DFT results

ordered ScAs0.5Sb0.5(110) (P4/mmm), 14.0 Å slab by rMS-RPBEl -> work function Φ 4.18 eV
Pd3AsSe(100) (C2/m), 15.3 Å slab by HSEsol -> work function Φ 4.99 eV
AlB2-type ThSi2(10-11), 10.7 Å slab by r²SCAN -> work function Φ 3.79 eV
Al2BP2As(11-20) (P3m1), 5.5 Å slab by r²SCAN -> work function Φ 5.19 eV
HfIn2(010) (Cmmm), 13.5 Å slab by r²SCAN -> work function Φ 3.89 eV
In8GaBi2 (Immm), (010) surface, 8.0 Å film by HSE06 -> work function Φ 3.93 eV
Ca2PdAl3(10-10) (P63/mmc), 9.7 Å slab by HSE03 -> work function Φ 3.02 eV
FrAgF5(100) (C2/m), 13.3 Å slab by r²SCAN -> work function Φ 8.66 eV
MoPt2Si2Ge (Pmc21), (010) surface, 9.3 Å film by PBEsol -> work function Φ 4.24 eV
Au6Cu5In, (001) film, about 13 Å thick ({110} on the underlying cubic axes), with Ag for the outermost Au by PBEsol -> work function Φ 4.78 eV
AgCuAl4(11-20) (P3m1), 4.2 Å slab by r²SCAN (remark: doubtful: the cells may differ in a second way, such as a distortion that only some of them made, so their differences needn't come from the stated change) -> work function Φ 4.27 eV
TiCoNi2Al2 (Cmmm), (010) surface, 6.2 Å film by HSE06 -> work function Φ 5.12 eV
Sc6CN2, thin (100)-oriented layer, slab thickness of about 14 Å, indexed in the ordered cell, Sc atoms nearest the surface replaced with Ga by PBEsol -> work function Φ 4.31 eV
ThIrBi(110) (F-43m), 12.0 Å slab by r²SCAN -> work function Φ 3.56 eV
Ga(010) (Cmcm), 12.0 Å slab by HSE06 -> work function Φ 4.42 eV; vs experiment: Ga (phase not stated): work function 4.2 eV (polycrystal or average over low-index faces)
RuPtNi2(100) (I-4m2), 5.4 Å slab by PBEsol -> work function Φ 5.22 eV
Co3Cu2(10-11) (R-3m), 4.3 Å slab by r²SCAN+rVV10 -> work function Φ 4.52 eV
Mg4PdZn2(0001) (R-3m), 7.2 Å slab by r²SCAN -> work function Φ 3.44 eV
Ca3Pt4Ga2(001) (C2/m), 16.9 Å slab by r²SCAN -> work function Φ 2.93 eV
Pd8Te, thin (110)-oriented layer, ≈12-Å-thick layer by vdW-DF2 -> work function Φ 5.41 eV
Y2Au2Sn(101) (P42/mnm), 10.7 Å slab by r²SCAN+rVV10 -> work function Φ 3.66 eV
Au3Ag(0001) (P63/mmc), 4.8 Å slab by PBEsol (remark: doubtful) -> work function Φ 5.32 eV
NiSn3(10-10) (P63/m), 12.2 Å slab by HSE06 -> work function Φ 4.26 eV
Ca5Pd2(001) (C2/c), 3.8 Å slab by PBEsol -> work function Φ 2.72 eV